compound, symmetry, system, functional, result
MoW₃Te₈, Imm2, -2% biaxial strain in the (010) plane, r²SCAN+rVV10, "energy relative to the unstrained cell 10.73 meV/atom; mean in-plane stress, positive in tension -3.376 GPa"
Sr3SiO, Imma, +0.5% biaxial strain in the (100) plane, PET-OMat-S+D3(BJ) (machine-learned potential), "energy relative to the unstrained cell 0.503 meV/atom; mean in-plane stress, positive in tension 0.597 GPa"
L12 PdCu₃, Pm3̄m, +1% uniaxial strain along [001], PET-OMAD-S (machine-learned potential), "energy relative to the unstrained cell 0.330 meV/atom; uniaxial stress, positive in tension 0.881 GPa"
MoRu₅, Cmmm, "+2% biaxial strain in the (001) plane, other dimensions held", PET-OMat-S (machine-learned potential), "energy relative to the unstrained cell 20.55 meV/atom; mean in-plane stress, positive in tension 11.17 GPa"
Hg₃Zn₅S₆Se₂, P3m1, +0.8% biaxial strain in the (0001) plane, optPBE-vdW, "energy relative to the unstrained cell 0.778 meV/atom; mean in-plane stress, positive in tension 0.724 GPa"
GeAs₂Te₄, R3̄m, "+2% uniaxial strain along [11-20], other dimensions held", rev-vdW-DF2, "energy relative to the unstrained cell 3.162 meV/atom; uniaxial stress, positive in tension 1.808 GPa"
potassium hexabromoplatinate(IV), P4/mnc, +0.75% biaxial strain in the (001) plane, DFT (PBEsol), "energy relative to the unstrained cell 0.131 meV/atom; mean in-plane stress, positive in tension 0.119 GPa"
Ga₂Al₃BAs₆, Cm, -1.2% biaxial strain in the (010) plane, DFT (r2SCAN), "energy relative to the unstrained cell 3.523 meV/atom; mean in-plane stress, positive in tension -2.249 GPa"